DFT results

Compound & Functional & Remark & Result \\
\hline
PtCoO$_2$(0001)/GdGaO$_3$(001) interface & r2SCAN+rVV10 & this method failed a lab check: work of separation & interface separation energy 3.34 J/m² \\
Ti$_2$AlN(0001)/δ-NbN(100) interface & r2SCAN+rVV10 & - & interface separation energy 3.60 J/m²; shortest film–substrate distance 2.08 Å; contact potential difference Φ(Ti$_2$AlN) − Φ(NbN) 1.67 eV \\
Fm-3m Cu(100) on Fm-3m HoS(100) & r2SCAN+rVV10 & - & interface separation energy 1.70 J/m²; shortest film–substrate distance 2.62 Å; contact potential difference Φ(Cu) − Φ(HoS) 2.12 eV \\
Mo$_2$C(110) covered by Fe(110) & r2SCAN+rVV10 & - & work of interfacial separation per unit area 4.02 J/m²; work of adhesion (limited to the metal's work of cohesion) 4.02 J/m²; wetting angle θ 65 deg; equilibrium interface separation d$_{eq}$ 1.56 Å \\